Calculated properties

formula, symmetry, case, functional, remark, result
MgCrO4, C2/m, p-type conduction, HSE06+SOC, "The holes are so heavy that they may hop rather than move in bands, which the calculation assumes", highest power factor normalised by the relaxation time at 300 K 12 ×10¹⁰ W/(m K² s); highest power factor normalised by the relaxation time at 600 K 14 ×10¹⁰ W/(m K² s); highest power factor normalised by the relaxation time at 900 K 14 ×10¹⁰ W/(m K² s)
K4SrU3O12, Im-3m, electron transport, r2SCAN+SOC, "The undoped crystal's own electrons and holes change the coefficient by 10 μV/K or more up to 10¹⁸ per cm³ at 900 K, and the second set's often at heavier doping and lower temperature too. Those values hang on the gap, and on giving electrons and holes the same relaxation time. r2SCAN usually makes a gap too narrow; The electrons are so heavy that they may hop rather than move in bands, which the calculation assumes", highest power factor normalised by the relaxation time at 300 K 3.0 ×10¹⁰ W/(m K² s); highest power factor normalised by the relaxation time at 600 K 4.0 ×10¹⁰ W/(m K² s); highest power factor normalised by the relaxation time at 900 K 5.2 ×10¹⁰ W/(m K² s)
HgC4N3H5Cl2, P21/m, electron transport, r2SCAN+SOC, -, highest power factor normalised by the relaxation time at 300 K 4.3 ×10¹⁰ W/(m K² s); highest power factor normalised by the relaxation time at 600 K 11 ×10¹⁰ W/(m K² s); highest power factor normalised by the relaxation time at 900 K 16 ×10¹⁰ W/(m K² s)
AgScSe2, P-3m1, holes, r2SCAN+SOC, "The undoped crystal's own electrons and holes change the coefficient by 10 μV/K or more up to 10¹⁸ per cm³ at 900 K, and the second set's often at heavier doping and lower temperature too. Those values hang on the gap, and on giving electrons and holes the same relaxation time. r2SCAN usually makes a gap too narrow. HSE06 gives these bands a gap of 1.38 eV", maximum PF/τ at 300 K with a Seebeck coefficient of at least 100 μV/K in magnitude 2.3 ×10¹⁰ W/(m K² s)
Cd2Sn2SbAs3, C2, p-type conduction, r2SCAN+SOC, "The undoped crystal's own electrons and holes change the coefficient by 10 μV/K or more up to 10¹⁹ per cm³ at 300 K, up to 10¹⁹ at 600 K and up to 10²⁰ at 900 K, and the second set's often at heavier doping and lower temperature too. Those values, of which some even have their sign reversed, hang on the gap, and on giving electrons and holes the same relaxation time. r2SCAN usually makes a gap too narrow. HSE06 gives these bands a gap of 0.11 eV", maximum PF/τ at 300 K with a Seebeck coefficient of at least 100 μV/K in magnitude 4.9 ×10¹⁰ W/(m K² s); maximum PF/τ at 600 K with a Seebeck coefficient of at least 100 μV/K in magnitude 21 ×10¹⁰ W/(m K² s)
Sr2ZnAsN, P21/m, holes, HSE06+SOC, -, maximum PF/τ at 300 K with a Seebeck coefficient of at least 100 μV/K in magnitude 8.1 ×10¹⁰ W/(m K² s)
ordered W0.5Mo0.5Se2, Cmm2, p-type conduction, HSE06+SOC, -, highest power factor normalised by the relaxation time at 300 K 9.7 ×10¹⁰ W/(m K² s); highest power factor normalised by the relaxation time at 600 K 25 ×10¹⁰ W/(m K² s); highest power factor normalised by the relaxation time at 900 K 39 ×10¹⁰ W/(m K² s)
BaZrO3, I4/mcm, electron transport, r2SCAN+SOC, -, maximum PF/τ at 300 K with a Seebeck coefficient of at least 100 μV/K in magnitude 13 ×10¹⁰ W/(m K² s)
rock-salt ScBi, -, electron transport, r2SCAN+SOC, "The undoped crystal's own electrons and holes change the coefficient by 10 μV/K or more up to 10²¹ per cm³ at 300 K, up to 10²¹ at 600 K and up to 10²¹ at 900 K, and the second set's often at heavier doping and lower temperature too. Those values hang on the overlap, and on giving electrons and holes the same relaxation time. r2SCAN can close a real gap. HSE06 gives these bands no gap", highest power factor normalised by the relaxation time at 300 K 0.83 ×10¹⁰ W/(m K² s); highest power factor normalised by the relaxation time at 600 K 3.2 ×10¹⁰ W/(m K² s); highest power factor normalised by the relaxation time at 900 K 6.6 ×10¹⁰ W/(m K² s)
Ba2WO5, Pnma, electrons, r2SCAN+SOC, -, highest power factor normalised by the relaxation time at 300 K 16 ×10¹⁰ W/(m K² s); highest power factor normalised by the relaxation time at 600 K 23 ×10¹⁰ W/(m K² s); highest power factor normalised by the relaxation time at 900 K 26 ×10¹⁰ W/(m K² s)
Cu3AsO4, I-42m, electrons, HSE06+SOC, -, highest power factor normalised by the relaxation time at 300 K 2.3 ×10¹⁰ W/(m K² s); highest power factor normalised by the relaxation time at 600 K 6.2 ×10¹⁰ W/(m K² s); highest power factor normalised by the relaxation time at 900 K 11 ×10¹⁰ W/(m K² s)
Ag2CdGeTe3Se, Cm, electron transport, r2SCAN+SOC, "The undoped crystal's own electrons and holes change the coefficient by 10 μV/K or more up to 10¹⁹ per cm³ at 600 K and up to 10¹⁹ at 900 K, and the second set's often at heavier doping and lower temperature too. Those values hang on the gap, and on giving electrons and holes the same relaxation time. r2SCAN usually makes a gap too narrow. HSE06 gives these bands a gap of 0.50 eV", maximum PF/τ at 300 K with a Seebeck coefficient of at least 100 μV/K in magnitude 2.0 ×10¹⁰ W/(m K² s); maximum PF/τ at 600 K with a Seebeck coefficient of at least 100 μV/K in magnitude 11 ×10¹⁰ W/(m K² s)